Simulation summary

argutite (GeO2), (H_i–N_O) defect complex, charge +1, spin 1/2, about Cs symmetry, nucleus: Ge with 5 O at 1.87 to 1.89 Å and 1 N at 1.95 Å, 1.95 Å from the atom with the most spin
functional: HSE06 hybrid DFT
⁷³Ge NQCC (eQV_zz/h): -14.5 MHz
asymmetry parameter η: 0.14
Voronoi spin population of the atom: -0.007 electrons
s-orbital spin population in the atom's PAW sphere: -0.005 electrons
PAW-sphere p spin population of the atom: -0.009 electrons